Calculated properties

* C$_3$H$_7$N$_9$O in No. 14: r2SCAN+rVV10 CB effective mass m$_e$* at 3° from the a* direction 4.1 mₑ, conduction-band effective mass at 3° from the c axis 23 mₑ
* Mg2MnSbO6 in P1: r2SCAN+U conduction-band effective mass along c 1.8 mₑ, m$_e$* at 28° from b 41 mₑ
* C$_{17}$H$_{18}$Br$_2$N$_2$O in No. 15: r2SCAN+rVV10 electron effective mass at 3° from [10$\bar{1}$] 1.1 mₑ, electron effective mass along [010] 4.3 mₑ, electron effective mass at 17° from [101] 7.2 mₑ
* Rb$_4$CrSe$_4$ in No. 137: r2SCAN+rVV10 effective mass of electrons in the (001) plane 2.2 mₑ, conduction-band effective mass along c 11 mₑ
* Na$_2$MnSi$_2$O$_6$ in No. 58: r2SCAN+U electron effective mass along [010] 0.46 mₑ, a-axis electron effective mass 0.46 mₑ, conduction-band effective mass along c 0.47 mₑ
* BaCaAsH in No. 186: r2SCAN+rVV10 effective mass of electrons in the (001) plane 1.1 mₑ, conduction-band effective mass along c 1.2 mₑ
* RbNaAgP in No. 11: r2SCAN+rVV10 electron effective mass along [010] 0.13 mₑ, electron effective mass at 15° from the a axis 0.69 mₑ, electron m* at 15° relative to the a–b plane normal 0.78 mₑ
* Rb$_3$LuSi$_2$O$_7$ in No. 194: r²SCAN effective mass of electrons in the (001) plane 0.59 mₑ, conduction-band effective mass along c 0.48 mₑ
* Ba$_3$Ga$_2$N$_4$ in No. 15: r²SCAN CB effective mass m$_e$* at 5° from the a* direction 0.69 mₑ, conduction-band effective mass at 5° from the c axis 1.1 mₑ, electron effective mass along [010] 1.8 mₑ
* BaAg$_2$SiTeSe$_3$ in No. 1: r2SCAN+rVV10 electron effective mass at 8° from [110] 0.37 mₑ, electron m* at 19° relative to the a–b plane normal 0.47 mₑ, electron effective mass at 15° from [1$\bar{1}$$\bar{1}$] 0.52 mₑ
* CsLaO$_2$ in No. 166: r²SCAN effective mass of electrons in the (001) plane 0.49 mₑ, conduction-band effective mass along c 0.74 mₑ
* Ba$_4$OF$_6$ in No. 186: r²SCAN effective mass of electrons in the (001) plane 0.88 mₑ, conduction-band effective mass along c 0.65 mₑ